DFT results

With HSE06 on r2SCAN+rVV10 geometries, we obtain for a free-standing (100) slab of polar orthorhombic (Pca21) HfO₂ with 6 cation layers (c as the polar axis, 2 surface oxygen exchanged one-for-one for NH on each side per 25 Å² cell) (remark: this method missed its lab check; sensitive to the arrangement of H; the k-mesh can miss a band edge) an ionisation energy from the bulk band edge (mean of both faces) of 6.56 eV.
Calculations on tetrakis(dimethylamido)zirconium adsorbed on a full inhibitor layer of (dimethylamino)trimethylsilane (bound by SiMe3(NMe2) + H* → SiC3H9* + C2H7N; 2.8 per nm²), less one molecule per cell, on OH-terminated amorphous SiO₂ (4.1 OH nm⁻²) (1.45 nm² supercell, gas pressure 10 Pa) with transition-state theory on rev-vdW-DF2//r2SCAN+rVV10 (remark: not checked against measurements; one patch of a glass that a learned potential made; the slab has a lower form; with estimated vibrations) yield a log10 of the equilibrium site occupancy (fraction of sites) by the intact molecule at 250 °C, neglecting reactions of -9.3.
With ωB97M-V//r2SCAN+rVV10, we obtain for the ligand transfer F* + BBr3 → Br* + BFBr2, which hands Br to a top Al atom (originally bonded to 3 O and 3 F) on fluorinated α-Al2O3(0001), with 15.3 F per nm² (1.37 nm² cell) (remark: r2SCAN+rVV10 missed its lab check on barriers; a surface atom is also pulled from its site) an activation energy from the adsorbed state of 2.66 eV, a transition-state energy relative to the separated reactants of 2.29 eV, an activation energy of the reverse reaction, measured from the adsorbed products of 0.74 eV and an overall activation barrier including product desorption (maximum energy increase from any state to a subsequent one) of 2.66 eV.
Calculations on an O atom (bonded to 2 In and 2 Zn; 2.10 Å from the defect) at interstitial H (charge -1; as a hydroxyl; nearest metals Zn at 2.3 Å, In at 2.4 Å, Zn at 2.4 Å, Zn at 2.5 Å and Zn at 2.8 Å) in amorphous InGaZnO4 with r2SCAN (remark: not checked against measurements; a learned potential made the glass; it may ionize in a larger cell; metals trap two of the electrons, and in HSE06 such forms are almost never as stable as charge +1; includes a lasting rearrangement of the glass; without the cell's charged background, about 0.2 eV higher per unit of positive charge; with the core hole its sign may differ) yield an initial-state O 1s core-level shift (CLS) from the mean O binding energy in the defect-free film of 0.10 eV and an initial-state oxygen 1s core-electron binding energy minus that of the same atom without the defect of 0.20 eV.
Calculations on the gold–oxygen complex (Au(Si)–Oᵢ) in silicon (q = 0, point group Cs) with RPBE at r2SCAN's lattice yield an O–Si separation averaged over 2 neighbours of the defect's oxygen atom (64-site supercell, single-k-point sampling) of 1.646 angstrom.
With rev-vdW-DF2, we obtain for the band of the in-plane vibration of H bonded to three Ru (the lower in wavenumber of 2 such; one mode per cell) at the reacting site before the step Et* + H* → C2H6 (earlier: C2H6 dissociates at a bond to H) on pristine Ru(0001) (1.0 nm² supercell) (remark: such values missed their lab check in r2SCAN+rVV10) a harmonic vibrational frequency of 762 cm^-1.
With optB88-vdW//rev-vdW-DF2, we obtain for the Ir(211) surface with adsorbed 1,3-cyclohexadiene (1.09 nm² cell, chd: 1,3-cyclohexadiene) (remark: not checked against measurements) an average E_ads at 0.9 adsorbates/nm², negative for exothermic adsorption of -3.31 eV, an average E_ads at 1.8 adsorbates/nm², negative for exothermic adsorption of -3.25 eV and an average E_ads at 2.7 adsorbates/nm², negative for exothermic adsorption of -2.71 eV.
With HSE06 (partly with r2SCAN force constants) + T-matrix and Boltzmann transport, we obtain for the arsenic interstitial (Asᵢ) in 3C-silicon carbide (space group F-43m) (q = +5, n_def = 1 × 10²⁰ cm⁻³, no scattering by free carriers) (remark: the same calculation in r2SCAN missed its lab check on dopants that give free carriers; the defect's scattering is probably a little low; may not be converged in the phonon mesh) a lattice thermal conductivity κ_L at 300 K for a boundary mean free path of 20 nm of 23.9 W/mK, a lattice thermal conductivity κ_L at 300 K for a boundary mean free path of 100 nm of 45.3 W/mK and a lattice thermal conductivity κ_L at 300 K for a boundary mean free path of 1000 nm of 79.8 W/mK.
Calculations on HCl* + O* → OH* + Cl* on the Si-terminated PtSi(011) surface (b < a < c) with harmonic transition-state theory on rev-vdW-DF2 (remark: this method missed its lab check on barriers; no saddle, as the path falls straight to the products) yield a lg(k_rev/s⁻¹) at 300 °C, site-normalised, unit coverages of -6.3.
With RPBE on rescaled r2SCAN geometries, we obtain for a freestanding 2.92-nm-thick (110)-oriented thin film of tungsten (space group Im-3m) (13-layer slab) (remark: not checked against measurements) an excess energy with respect to bulk at 0 K of 0.216 eV per atom and an effective surface energy γ_eff at 0 K (excess energy per nominal area) of 3.10 J m-2.
Calculations on Ca₂GePd₃ (space group R-3m) with r2SCAN + SOC + Boltzmann transport (remark: the same calculation in r2SCAN missed its lab check) yield an EMFP at 295 K, ∥ a (ρλ product / phonon-limited resistivity) of 15.2 nm, an EMFP at 295 K, ∥ c (ρλ product / phonon-limited resistivity) of 15.5 nm, a current-weighted electron mean free path along the a axis at 295 K of 16.8 nm and a current-weighted electron MFP along c at 295 K of 16.7 nm.
Calculations on the wet-etch step in which aqueous H₂O₂ breaks the Sc-O bond of the Sc₂O₃ cluster model Sc(OH)₂(H₂O)-OSc(OH)₂(H₂O) while keeping its own O-O bond (3 additional explicit H₂O, etchant at 1 mol L⁻¹, path starting with binding of the new group at the metal center) with r2SCAN-D4/SMD//B3LYP-D4 (remark: this method missed its lab check; includes the metal's uptake of water; the metal may hold too few waters; forms with a further bridge, which can be much lower, were left out) yield a Gibbs free energy of the product complex relative to the separated reactants at 25 °C of -63.5 kJ mol⁻¹.
With LAK on r2SCAN geometries, we obtain for an In atom (neighbours O at 2.14, 2.16, 2.18, 2.19, 2.27 and 2.28 Å; nearest metal Zn at 3.24 Å; 4.91 Å from the defect) at an O vacancy (charge +1; the missing O was bonded to 3 In; nearest metals In at 2.1 Å, In at 2.3 Å, In at 3.0 Å, Zn at 3.4 Å and Zn at 3.4 Å) in amorphous indium gallium zinc oxide with an atomic ratio of In:Ga:Zn = 3:1:2 (remark: a learned potential made the glass; it may ionize in a larger cell; this form is never the stable one in HSE06) a s-orbital spin population in the atom's PAW sphere of 0.003 electrons, a p-orbital spin population in the atom's PAW sphere of 0.001 electrons and a spin-up minus spin-down d occupation in the atom's PAW sphere of 0.001 electrons.
Calculations on a free-standing (011) film of 8 cation layers cut from polar orthorhombic (Pca21) ZrO2 (polar axis c, with 3 × (O added as a peroxide) on each face per 38 Å² cell) with r2SCAN+rVV10 (remark: not checked against measurements) yield an interlayer spacing between cation layers 7 and 8 (numbered from the positively polarized surface) of 1.663 angstrom.
Calculations on the removal of one surface atom as Cu(g) on initially bare Cu(110), after adsorbing 1.4 Br per nm² (0.72 nm² cell) with rev-vdW-DF2//r2SCAN+rVV10 (remark: not checked against measurements; an upper bound) yield a ΔE_removal at the most favorable site found, with any ligands drawn from the surface of 3.85 eV.
Calculations on an O atom (bonded to 2 In and 1 Ga; 3.21 Å from the defect) at an O vacancy (charge 0; the missing O was bonded to 2 In, 1 Ga and 1 Zn; nearest metals In at 1.4 Å, Ga at 1.7 Å, Zn at 2.5 Å, In at 2.5 Å and In at 3.7 Å) in amorphous In-Ga-Zn oxide (In:Ga:Zn = 3:1:1) with LAK on r2SCAN geometries (remark: such values missed their lab check; a learned potential made the glass) yield a ¹⁷O NMR quadrupolar coupling parameter C_Q of 4.04 MHz.
With HSE06, we obtain for the gallium vacancy (V(Ga)) in gallium(III) arsenide (charge 0, spin 3/2, about C3v symmetry, nucleus: Ga with 4 As at 2.45 to 2.47 Å, 2.46 Å from the atom with the most spin, mean of 3 alike) (remark: the isotropic part lacks core polarization) a ⁶⁹Ga isotropic hyperfine coupling of -13.6 MHz and a ⁶⁹Ga anisotropic hyperfine parameter b (A∥ = a + 2b) of 2.14 MHz.
Calculations on the reaction CH3* + H* → CH4(g) (recombinative desorption) at the two atoms of the upper terrace's last dimer (Ge-CH3 and Ge-H) on otherwise H-covered Si(001)-2×1 with rebonded SB steps (4.73 nm² cell) with RPBE//r2SCAN+rVV10 (remark: not checked against measurements) yield a reaction energy to the separated products of 0.52 eV, a reaction energy with products still adsorbed of 0.62 eV and an energy of desorption of the gaseous product of -0.10 eV.
With r2SCAN+rVV10, we obtain for a regular Si-Si bond near the interface of Si4O5N2 on Si(001) (1.0 Å into the Si from interface 1, total charge 0, reaction: Si-Si + H2 → Si-H + H-Si) (remark: one path at one site in one model; not checked against measurements) an initial-state energy, E_IS, with the lone neutral site and H₂ in the gas phase as the energy zero of -0.13 eV, an energy of the transition state with respect to the neutral site plus free H₂ of 1.99 eV and a final-state energy on the reaction path, measured from the unreacted neutral site and isolated H₂ of 0.35 eV.
Calculations on gaseous CuF(vtms) (name: fluoro(vinyltrimethylsilane)copper) with binary-encounter-Bethe (BEB) theory on Hartree-Fock orbitals with an ωB97M-V threshold (remark: not checked against measurements; its ionization threshold is unsure; Hartree-Fock's electronic state may differ from DFT's) yield a 10 eV total electron ionisation (EI) cross-section of 0.0427 Å², a 12 eV total electron ionisation (EI) cross-section of 0.161 Å², a 15 eV total electron ionisation (EI) cross-section of 1.14 Å², a 20 eV total electron ionisation (EI) cross-section of 4.56 Å², a 30 eV total electron ionisation (EI) cross-section of 10.3 Å² and a 50 eV total electron ionisation (EI) cross-section of 15.9 Å².
Calculations on the surface reaction Rh(acac)3(ads) → Rh(acac)2(ads) + acac(ads) on Rh(111) at an initial H coverage of 7.6 nm⁻² (1.57 nm² cell, acac: acetylacetonate) with RPBE//rev-vdW-DF2 (remark: any barrier to entering the layer is left out; no saddle, and the path may rise further) yield an energy of the highest point on the proposed path relative to the gas-phase reactant of 3.11 eV.
With harmonic transition-state theory on rev-vdW-DF2, we obtain for Zn(C₂H₅)₂F(a) → Zn(C₂H₅)₂(a) + F(a) on the Mo(110) facet (remark: this method missed its lab check on barriers; a bond is so stretched that an adsorbate may be little more than its pieces; the path may not begin at the reactant's pose; no saddle was found on the path) a 200 °C forward rate constant, log10(k/s⁻¹) of 12.9, a 300 °C forward rate constant, log10(k/s⁻¹) of 13.0 and a 400 °C forward rate constant, log10(k/s⁻¹) of 13.1.
With optB88-vdW//rev-vdW-DF2, we obtain for AlH(Me-amd) adsorbed on Al/Ni-terminated NiAl(110) (Me-amd: N,N'-dimethylacetamidinate) (remark: the same calculation in rev-vdW-DF2 missed its lab check) an energy of formation from Al(s), CH₄(g), NH₃(g) and H₂(g) of 1.89 eV.
Calculations on the aluminum vacancy (V(Al)) in Al₃Pt₂ (space group P-3m1) (2d Wyckoff site of Al) with r2SCAN yield a defect relaxation volume (180-site supercell) of -2.7 Å³ and a distance from the vacancy to the nearest Pt atom of 2.63 angstrom.